{"compound": "Ce-doped ZnO (P63mc, 2.78% of Zn sites substituted, 1.2×10²¹ cm⁻³)", "system": "periodic array of neutral dopants, at the undoped r2SCAN lattice, site symmetry m", "method": "r²SCAN", "remark": "not checked against measurements; another form is close in energy, and other methods may prefer it", "mean linear lattice strain if the cell were freed [%]": 0.652, "lattice strain along c if the cell were freed [%]": 0.478, "lattice strain perpendicular to c if the cell were freed [%]": 0.739, "linear lattice strain per dopant density [Å³]": 5.54, "calculated change in the band gap from the dopants' lattice strain alone [eV]": -0.026}
{"compound": "heavily doped InSb (F-43m) with 6.25% substitution of In by Si ([Si] = 9.0×10²⁰ cm⁻³)", "system": "neutral dopants in a periodic supercell, undoped r2SCAN+rVV10 lattice parameters", "method": "r²SCAN", "remark": "not checked against measurements; rough, as the carriers share unlike valleys", "mean linear lattice strain if the cell were freed [%]": -0.221, "linear lattice strain per dopant density [Å³]": -2.45, "calculated change in the band gap from the dopants' lattice strain alone [eV]": 0.040}
{"compound": "CdSe:Br (wurtzite, P63mc) with Br_Se on 6.25% of the Se sublattice, 1.1×10²¹ cm⁻³", "system": "neutral dopants in a periodic supercell, undoped r2SCAN+rVV10 lattice parameters", "method": "r²SCAN", "remark": "not checked against measurements", "mean linear lattice strain if the cell were freed [%]": 0.607, "lattice strain along c if the cell were freed [%]": 0.755, "lattice strain perpendicular to c if the cell were freed [%]": 0.533, "linear lattice strain per dopant density [Å³]": 5.52, "calculated change in the band gap from the dopants' lattice strain alone [eV]": -0.048}
{"compound": "GaAlAs₂ (P-4m2) with a substitutional Zn concentration of 6.8×10²⁰/cm³ (6.25% of Ga lattice sites)", "system": "ordered alloy supercell, periodic charge-neutral doping, pristine r2SCAN lattice constants", "method": "r²SCAN", "remark": "not checked against measurements", "mean linear lattice strain if the cell were freed [%]": -0.020, "lattice strain along c if the cell were freed [%]": 0.014, "lattice strain perpendicular to c if the cell were freed [%]": -0.037, "linear lattice strain per dopant density [Å³]": -0.29, "calculated change in the band gap from the dopants' lattice strain alone [eV]": 0.001}
{"compound": "heavily doped ZnTe (F-43m) with 3.12% substitution of Te by Sb ([Sb] = 5.6×10²⁰ cm⁻³)", "system": "neutral dopants in a periodic supercell, undoped r2SCAN+rVV10 lattice parameters", "method": "r²SCAN", "remark": "not checked against measurements", "mean linear lattice strain if the cell were freed [%]": -0.033, "linear lattice strain per dopant density [Å³]": -0.60, "calculated change in the band gap from the dopants' lattice strain alone [eV]": 0.005}
{"compound": "GaAlAs2 (P-4m2) with S on 6.25% of the As sites (1.4×10²¹ cm⁻³)", "system": "ordered alloy, periodic array of neutral dopants, at the undoped r2SCAN lattice", "method": "r²SCAN", "remark": "not checked against measurements; rough, as the carriers share unlike valleys", "mean linear lattice strain if the cell were freed [%]": -0.045, "lattice strain along c if the cell were freed [%]": 0.018, "lattice strain perpendicular to c if the cell were freed [%]": -0.077, "linear lattice strain per dopant density [Å³]": -0.33, "calculated change in the band gap from the dopants' lattice strain alone [eV]": 0.003}
{"compound": "2H-WSe₂:Ge (P63/mmc, [Ge] = 6.7×10²⁰ cm⁻³, 2.08% of Se sites)", "system": "charge-neutral periodic doped supercell of the layered bulk, at the pristine r2SCAN+rVV10 lattice parameters", "method": "r2SCAN+rVV10", "remark": "not checked against measurements", "mean linear lattice strain if the cell were freed [%]": -0.012, "lattice strain along c if the cell were freed [%]": -0.632, "lattice strain perpendicular to c if the cell were freed [%]": 0.297, "linear lattice strain per dopant density [Å³]": -0.18, "calculated change in the band gap from the dopants' lattice strain alone [eV]": -0.033}
{"compound": "cubic BN (F-43m) containing 5.3×10²¹ cm⁻³ substitutional Mg on B sites (6.25% site fraction)", "system": "periodic charge-neutral doping, pristine r2SCAN lattice constants", "method": "r²SCAN", "remark": "not checked against measurements", "mean linear lattice strain if the cell were freed [%]": 1.782, "linear lattice strain per dopant density [Å³]": 3.35, "calculated change in the band gap from the dopants' lattice strain alone [eV]": -0.070}
{"compound": "rutile-phase GeO₂ (space group P42/mnm) with 2.08% of the Ge atoms replaced by Hf (7.5×10²⁰ cm⁻³)", "system": "periodic charge-neutral doping, pristine r2SCAN lattice constants", "method": "r²SCAN", "remark": "not checked against measurements", "mean linear lattice strain if the cell were freed [%]": 0.237, "lattice strain along c if the cell were freed [%]": 0.277, "lattice strain perpendicular to c if the cell were freed [%]": 0.218, "linear lattice strain per dopant density [Å³]": 3.18, "calculated change in the band gap from the dopants' lattice strain alone [eV]": -0.100}
{"compound": "2H-MoSe₂:Te (P63/mmc, [Te] = 6.7×10²⁰ cm⁻³, 2.08% of Se sites)", "system": "charge-neutral periodic doped supercell of the layered bulk, at the pristine r2SCAN+rVV10 lattice parameters", "method": "r2SCAN+rVV10", "remark": "not checked against measurements", "mean linear lattice strain if the cell were freed [%]": 0.199, "lattice strain along c if the cell were freed [%]": 0.332, "lattice strain perpendicular to c if the cell were freed [%]": 0.132, "linear lattice strain per dopant density [Å³]": 2.96, "calculated change in the band gap from the dopants' lattice strain alone [eV]": 0.014}
{"compound": "2H-MoSe₂:Fe (P63/mmc, [Fe] = 6.7×10²⁰ cm⁻³, 4.17% of Mo sites)", "system": "bulk layered crystal, periodic array of neutral dopants, at the undoped r2SCAN+rVV10 lattice, site symmetry mm2", "method": "r2SCAN+rVV10", "remark": "not checked against measurements; another form is close in energy, and other methods may prefer it", "mean linear lattice strain if the cell were freed [%]": -0.036, "lattice strain along c if the cell were freed [%]": -0.187, "lattice strain perpendicular to c if the cell were freed [%]": 0.040, "linear lattice strain per dopant density [Å³]": -0.54, "calculated change in the band gap from the dopants' lattice strain alone [eV]": -0.010}
{"compound": "heavily doped GaAs (F-43m) with 3.12% substitution of Ga by Hg ([Hg] = 6.9×10²⁰ cm⁻³)", "system": "periodic charge-neutral doping, pristine r2SCAN lattice constants", "method": "r²SCAN", "mean linear lattice strain if the cell were freed [%]": 0.221, "linear lattice strain per dopant density [Å³]": 3.22}
{"compound": "Si₃Ge (P-4m2) with a substitutional Te concentration of 3.8×10²⁰/cm³ (3.12% of Ge lattice sites)", "system": "ordered alloy supercell, periodic charge-neutral doping, pristine r2SCAN lattice constants", "method": "r²SCAN", "remark": "not checked against measurements; rough, as the carriers share unlike valleys", "mean linear lattice strain if the cell were freed [%]": 0.104, "lattice strain along c if the cell were freed [%]": 0.235, "lattice strain perpendicular to c if the cell were freed [%]": 0.039, "linear lattice strain per dopant density [Å³]": 2.77, "calculated change in the band gap from the dopants' lattice strain alone [eV]": -0.003}
{"compound": "O-site-doped In₂O₃ (Ia-3) with [Se]/([Se] + [O]) = 2.08% (9.5×10²⁰ cm⁻³)", "system": "periodic charge-neutral doping, pristine r2SCAN lattice constants", "method": "r²SCAN", "remark": "not checked against measurements", "mean linear lattice strain if the cell were freed [%]": 0.580, "linear lattice strain per dopant density [Å³]": 6.08, "calculated change in the band gap from the dopants' lattice strain alone [eV]": -0.099}
{"compound": "Mg-doped Ge (Fd-3m, 6.8×10²⁰ cm⁻³, 1.56 at.% substitutional Mg)", "system": "periodic charge-neutral doping, pristine r2SCAN lattice constants", "method": "r²SCAN", "mean linear lattice strain if the cell were freed [%]": 0.223, "linear lattice strain per dopant density [Å³]": 3.26}
{"compound": "heavily doped InAs (F-43m) with 1.56% substitution of In by Y ([Y] = 2.8×10²⁰ cm⁻³)", "system": "neutral dopants in a periodic supercell, undoped r2SCAN+rVV10 lattice parameters", "method": "r²SCAN", "remark": "not checked against measurements", "mean linear lattice strain if the cell were freed [%]": 0.100, "linear lattice strain per dopant density [Å³]": 3.61, "calculated change in the band gap from the dopants' lattice strain alone [eV]": -0.017}